Computed values

The (Ge(Si) + C(O)) complex in quartz (silica) [P3221] (charge -1, C1 symmetry, local vibrational mode: the only one, an asymmetric Si-C-Ge stretch, in a phonon gap) was studied in RPBE at r2SCAN's lattice (remark: its lab check passed, but had no case like this), where its harmonic wavenumber equals 982 cm-1. Within r2SCAN+rVV10, the ligand transfer O* + NbF5 → O-NbF4* + F*, which hands F to a top Ga atom (originally bonded to 3 O) on bare (010) face of beta-phase Ga2O3 (in-plane supercell area: 1.37 nm2) (remark: not checked against measurements; a higher saddle may lie on the way; the saddle may be that of another motion; the surface is metastable, as it has a lower form) is found to have a transition-state energy (relative to the separated reactants) of -3.46 eV and a reverse barrier of 0.97 eV. An O atom (neighbours Ga at 1.84 Å (which has 4 O), Ga at 1.86 Å (3 O), In at 2.30 Å (6 O); 2.48 Å from the defect) at an O vacancy (charge +1; the missing O was bonded to 2 Ga and 3 Zn; nearest metals Ga at 1.6 Å, Zn at 2.3 Å, Zn at 2.4 Å, Ga at 2.4 Å and Zn at 2.4 Å) in amorphous InGaZnO4 of low density (5.53 g/cm³) was studied in HSE06 on r2SCAN geometries (remark: not checked against measurements; a learned potential made the glass; this form is never the stable one in HSE06), where its isotropic ¹⁷O hyperfine coupling equals -61.0 MHz, its principal ¹⁷O hyperfine value (smallest in size) equals -47.9 MHz, its principal ¹⁷O hyperfine value (middle in size) equals -48.6 MHz and its principal ¹⁷O hyperfine value (largest in size) equals -86.5 MHz. a free-standing Hf0.5Zr0.5O2 slab (parent phase: polar orthorhombic Pca21, orientation: (001), cation layers: 12) (c-axis polarization, plane-by-plane Hf/Zr alternation, 1×2 surface supercell, 1 extra O²⁻ on the positive surface and as many missing from the negative surface per 53 Å²) was studied in r2SCAN+rVV10 (remark: not checked against measurements), where its effective coordination number in cation layer 7 (counted from the polarization's positive face) equals 6.8, its effective coordination number in cation layer 8 (counted from the polarization's positive face) equals 6.8, its effective coordination number in cation layer 9 (counted from the polarization's positive face) equals 6.8, its effective coordination number in cation layer 10 (counted from the polarization's positive face) equals 6.6, its effective coordination number in cation layer 11 (counted from the polarization's positive face) equals 6.3 and its effective coordination number in cation layer 12 (counted from the polarization's positive face) equals 4.8. Within r2SCAN+rVV10, a single Cu adatom on Cu(111) with Pb in a quarter of its top layer (remark: the added element's arrangement is assumed) is found to have a distance to the nearest Cu atom (at its lowest site) of 2.37 Å, a height above the clean surface's outermost atom (at its lowest site) of 0.79 Å, a Bader charge (at its lowest site) of -0.01 e and a magnitude of its Hirshfeld spin moment (at its lowest site) of 0.00 μB. the decomposition of surface-bound SiF2N(CH3)2 to surface-bound N(CH3)2 and SiF2 on silicon-terminated NbSi2(10-12) was studied in RPBE//rev-vdW-DF2, where its activation barrier from the adsorbed reactant equals 0.94 eV. A surface O atom (bonded to 2 H and Hf; donating an H bond to O; 0.1 Å above the adsorbate-free surface's top heavy atom) beside reacted hexafluoroacetylacetone (enol) (split into C5HF6O2 (on Hf) and H (on O)) on hydroxyl-covered monoclinic HfO2(-111) with OH densities of 2.3 nm⁻² (terminal) and 2.3 nm⁻² (bridging) (θ = 0.76 nm⁻²) was studied in r2SCAN on r2SCAN+rVV10 geometries (remark: other products may be lower), where its Bader charge of O (ground state) equals -1.33 e and its Bader charge of O (with the core hole, counting its charge) equals -0.87 e. Within DFT-HSE06, interstitial Y in diamond cubic Si [Fd-3m] (charge +2, spin 1/2, about C3v symmetry, nucleus: Si with 4 Si at 2.34 to 2.36 Å, 4.58 Å from the atom with the most spin, mean of 3 alike) (remark: rough, as it's sensitive to the k-mesh; the isotropic part lacks core polarization) is found to have a principal ²⁹Si hyperfine value (smallest in size) of -11.1 MHz, a principal ²⁹Si hyperfine value (middle in size) of -11.1 MHz and a principal ²⁹Si hyperfine value (largest in size) of -12.0 MHz. Within RPBE//rev-vdW-DF2, Cp adsorbed on Hf/N-terminated HfN(100) (remark: the same calculation in rev-vdW-DF2 missed its lab check; the program warned about an electronic state) is found to have a formation energy (against CH4(g) and H2(g)) of 5.58 eV. atomic O adlayer on Ru(10-15) (periodic surface cell of 1.35 square nanometres) was studied in r2SCAN+rVV10//rev-vdW-DF2 (remark: the surface itself rearranges), where its mean formation energy per adsorbate (21.4 per nm², against O2(g)) equals -1.83 eV. Within optB88-vdW//r2SCAN+rVV10, the reaction [C5H7O2]* + MoOF4 → F* + [C5H7O2]MoOF3 at a full inhibitor layer of acetylacetone (enol) (bound by Hacac + NH2* → C5H7O2* + NH3; 3.4 per nm²) on amorphous Si3N4 film surface with NH2 and NH site densities of 4.3 and 4.3 nm⁻², respectively (1.16 nm² periodic slab model) (remark: not checked against measurements; its edge-sharing tetrahedra may be unusually reactive; one patch of a glass that a learned potential made; the slab has a lower form) is found to have a transition-state energy (relative to the separated reactants) of 1.87 eV, an activation barrier (from the adsorbed state) of 3.15 eV, a reaction energy (from the separated reactants to the adsorbed products) of -0.72 eV and a reaction energy (from the separated reactants to the separated products) of -0.56 eV. An O atom (neighbours Ga at 1.85 Å (which has 4 O), Ga at 1.91 Å (5 O), Ga at 2.05 Å (5 O); 2.34 Å from the defect) at an O vacancy (charge +2; the missing O was bonded to 1 In and 2 Ga; nearest metals Ga at 2.1 Å, Ga at 2.3 Å, Ga at 2.5 Å, In at 2.9 Å and Ga at 2.9 Å) in amorphous In-Ga-Zn oxide (In:Ga:Zn = 1:4:1) was studied in HSE06 on r2SCAN geometries (remark: such values missed their lab check; a learned potential made the glass), where its quadrupole coupling C_Q of ¹⁷O equals 5.88 MHz and its field-gradient asymmetry η equals 0.25. Within rev-vdW-DF2, the reaction CH3CCCCH3* + O* → CH3CCCCH2* + OH* on Mo(110) is found to have a C-H distance in the transition state (breaking bond) of 1.57 Å, a H-O distance in the transition state (forming bond) of 1.20 Å, a magnitude of the transition state's imaginary frequency (rigid slab) of 1301 cm-1, a net Bader charge on the adsorbate in the transition state of -2.48 e and a zero-point correction to the forward barrier of -0.14 eV. Within r2SCAN with HSE06 band edges, As(Al) in alpha-alumina [R-3c] is found to have a zero phonon line (electron capture at charge +2) of 4.28 eV, a relaxation energy (electron capture at charge +2) of 2.05 eV, a mean phonon energy (electron capture at charge +2) of 91 meV, a lower bound on the Huang Rhys factor (electron capture at charge +2) of 22.4, a classical barrier to nonradiative capture (electron capture at charge +2) of 0.61 eV and an emission width at 300 K (electron capture at charge +2) of 1.05 eV. Ti on the Al site at the (101)[010] symmetric tilt grain boundary in θ-CuAl2 (ground-state solute position, one solute per 0.92 nm² of boundary) was studied in DFT-r2SCAN (remark: a lower structure of the clean boundary exists), where its shortest Ti-Cu distance from the solute equals 2.73 Å, its shortest Ti-Al distance from the solute equals 2.78 Å, its Bader charge of the Ti solute equals 1.15 e, its Hirshfeld magnetic moment of the Ti solute equals 0.00 μB and its Voronoi volume of the Ti solute equals 16.9 Å³. The B step (close-packed, with a triangular microfacet) on the N-ended (111) surface of TiN [Fm-3m] (unreconstructed, one layer high, from the vicinal (332) surface with terraces 13.8 Å wide, second lowest-energy edge termination in PBEsol at midway chemical potentials, whose least coordinated atom is N with 2 neighbours, with 0.33 more N atoms per period than the crystal and its terraces would have, mean over the N atoms with 3 neighbours within 2.53 Å) was studied in DFT-PBEsol, where its outward displacement from the bulk site (normal to the vicinal surface) equals -0.20 Å and its mean change in its bond lengths from the bulk equals -9.6 %. Within PBE0-D3(BJ), the gas-phase reaction Zr(OMe)3(OEt) → Zr(OMe)3 + OEt (remark: not checked against measurements) is found to have a bond dissociation enthalpy at 298 K of 447.7 kJ/mol and a reaction entropy at 298 K and 1 bar of 187 J/(mol K). An O atom (bonded to 3 In at 2.09 to 2.12 Å) in amorphous In-Zn mixed oxide with a molar In-to-Zn ratio of 1:1 (no defects, quench #2) was studied in DFT-r2SCAN (remark: such values missed their lab check; a learned potential made the glass), where its quadrupole coupling C_Q of ¹⁷O equals 4.32 MHz and its field-gradient asymmetry η equals 0.53. an isolated neutral As–Bi atom pair (lowest-energy state found, with respect to the isolated atoms) was studied in scalar-relativistic MP2 (remark: not checked against measurements; lacks spin-orbit coupling, which matters here), where its interaction energy (1.1 Å apart) equals 149.7 eV, its interaction energy (1.2 Å apart) equals 96.12 eV, its interaction energy (1.3 Å apart) equals 62.21 eV, its interaction energy (1.4 Å apart) equals 40.14 eV, its interaction energy (1.5 Å apart) equals 25.44 eV and its interaction energy (1.6 Å apart) equals 15.51 eV. Within a collision-limit estimate on r2SCAN-D4//PBE0-D3(BJ), the gas-phase reaction Zn(OH)2 → Zn(OH) + OH (remark: not checked against measurements) is found to have a log10 of an upper bound on the high-pressure rate constant in s⁻¹ (200 °C) of -26.5, a log10 of an upper bound on the high-pressure rate constant in s⁻¹ (300 °C) of -18.9 and a log10 of an upper bound on the high-pressure rate constant in s⁻¹ (400 °C) of -13.5. Within LAK on r2SCAN geometries, a Zn atom (bonded to 5 O; 3.22 Å from the defect) at interstitial H (charge +1; as a hydroxyl; nearest metals Ga at 2.3 Å, Zn at 2.4 Å, Ga at 2.8 Å, In at 3.1 Å and Zn at 3.2 Å) in amorphous mixed oxide of indium, gallium and zinc in the atomic proportions 4:2:3 (remark: such values missed their lab check; a learned potential made the glass) is found to have a quadrupole coupling C_Q of ⁶⁷Zn of -17.3 MHz. gaseous RuF2(OH) (name: difluoro(hydroxo)ruthenium) was studied in ωB97X-D3(BJ), where its Ru-F distance (center to ligand) equals 1.859 Å, its Ru-O distance equals 1.862 Å, its F-Ru-F angle equals 161 degrees, its smallest F-Ru-O angle equals 99 degrees and its largest F-Ru-O angle equals 100 degrees. Within DFT-r2SCAN, a Ga atom (bonded to 4 O at 1.84 to 1.90 Å) (the higher in coupling of 2 such) in amorphous In-Ga mixed oxide with a molar In-to-Ga ratio of 1:1 (no defects, quench #1) (remark: such values missed their lab check; a learned potential made the glass) is found to have a quadrupole coupling C_Q of ⁷¹Ga of -8.2 MHz and a field-gradient asymmetry η of 0.83. Within DFT-r2SCAN, Ca-doped wurtzite AlN with 6.25% cation substitution and compensating N vacancies on 2.08% of N sites (zero pressure, one Al45Ca3N47 SQS) (remark: the same calculation in r2SCAN+rVV10 missed its lab check) is found to have an optical permittivity perpendicular to c of 4.37 and an optical permittivity along c of 4.57. Within ωB97M-V/SMD//B3LYP-D4, the second transition state in the aqueous cleavage of the Si-Si bond of SiH2(OH)-Si(OH)3 (a cluster model of silicon) by HF2⁻ (3 further explicit waters, etchant at 1 mol/L, associative path; at this point: Si-F forms) is found to have a Si-Si Wiberg bond order (bond to the leaving group) of 0.84, an intrinsic atomic orbital charge on the central Si of 0.87 e, an intrinsic atomic orbital charge on the leaving Si of 1.45 e and a Si-F Wiberg bond order (forming bond) of 0.16. Within binary-encounter-Bethe (BEB) theory on Hartree-Fock orbitals with an ωB97M-V threshold, gaseous Hf(MeCp)(NMe2)2 (name: bis(dimethylamido)(methylcyclopentadienyl)hafnium) (remark: not checked against measurements; Hartree-Fock's electronic state may differ from DFT's) is found to have a total electron-impact ionization cross section at 50 eV of 32.2 Å², a total electron-impact ionization cross section at 70 eV of 33.9 Å², a total electron-impact ionization cross section at 100 eV of 32.9 Å², a total electron-impact ionization cross section at 200 eV of 26.0 Å², a total electron-impact ionization cross section at 500 eV of 15.2 Å² and a total electron-impact ionization cross section at 1000 eV of 9.20 Å². titanium monosilicide (TiSi) [Pnma] (0.2 at% Si above stoichiometry) was studied in r2SCAN + transition-state theory with r2SCAN vibrations (remark: this method missed its lab check on diffusion in compounds; leaves out a mechanism that could be faster; a lower path may exist), where its Arrhenius activation energy at 300 °C of the net-transport (not tracer) diffusivity of Si (along c) equals 2.93 eV, its log10 of the net-transport (not tracer) diffusivity of Si in cm²/s at 100 °C (along c) equals -44.9, its log10 of the net-transport (not tracer) diffusivity of Si in cm²/s at 300 °C (along c) equals -31.1, its log10 of the net-transport (not tracer) diffusivity of Si in cm²/s at 400 °C (along c) equals -27.3, its prefactor of the net-transport (not tracer) diffusivity of Si (along c) equals 4e-06 cm²/s and its activation volume of the net-transport (not tracer) diffusivity of Si (along c) equals 1.46 atomic volumes. Li(Ca) in calcium fluoride (CaF2) [Fm-3m] was studied in DFT-HSE06, where its distance from the Li atom to its nearest neighbour, F (charge +1) equals 1.82 Å, its displacement of the Li atom from the lattice site (charge +1) equals 0.80 Å, its distance from the Li atom to its nearest neighbour, F (charge 0) equals 1.99 Å, its displacement of the Li atom from the lattice site (charge 0) equals 0.50 Å, its distance from the Li atom to its nearest neighbour, F (charge -1) equals 2.04 Å and its displacement of the Li atom from the lattice site (charge -1) equals 0.59 Å. The (V(C) + O(C)) complex in 4H-silicon carbide [P63mc] (4H polytype, charge +1, spin 1/2, on the hexagonal site of C and the quasi-cubic site of C, about Cs symmetry, nucleus: Si with 3 C at 1.87 to 1.91 Å and 1 Si at 2.62 Å, with the most spin, mean of 2 alike) was studied in r2SCAN on HSE06 geometries, where its net spin on the atom (in its Voronoi cell) equals 0.227 electrons. Interstitial O in wurtzite AlN [P63mc] (charge +1, 1 unpaired electron, no free-carrier scattering, 1e20 defects/cm³) was studied in HSE06 (partly with r2SCAN force constants) + T-matrix and Boltzmann transport (remark: the same calculation in r2SCAN missed its lab check on dopants that give free carriers; the defect's scattering is probably a little low; leaves out scattering by the defect's spin or reorientation), where its mean phonon-defect scattering rate (2 THz) equals 0.33 ns⁻¹, its mean phonon-defect scattering rate (3 THz) equals 2.2 ns⁻¹, its mean phonon-defect scattering rate (4 THz) equals 11 ns⁻¹, its mean phonon-defect scattering rate (6 THz) equals 180 ns⁻¹, its mean phonon-defect scattering rate (8 THz) equals 120 ns⁻¹ and its mean phonon-defect scattering rate (12 THz) equals 68 ns⁻¹. gas-phase NH3⁺ formation via e⁻ + GaH2(NH3) → GaH2 + NH3⁺ + 2e⁻ was studied in PBE0-D3(BJ)//ωB97X-D3(BJ) (remark: not checked against measurements), where its thermochemical threshold energy at 0 K equals 10.73 eV. Within r2SCAN+rVV10 in VASP, a 4-atom Fe cluster on monolayer MoS2 (lowest form found, unreacted with the surface) (remark: this method missed its lab check) is found to have a binding energy per atom against free atoms (positive if bound) of 2.79 eV.